DFT results

## Zr2AgNi3In2 [P-4m2], [001] axis strained uniaxially by -3%
DFT-HSE06 results
remark: doubtful
strain-induced change in total energy: 4.018 meV atom⁻¹

## Si2CN4 [Aea2], [010] axis strained uniaxially by +1%
GFN1-xTB (tight binding) results
strain-induced change in total energy: 1.016 meV atom⁻¹
uniaxial tensile stress (negative in compression): 2.300 GPa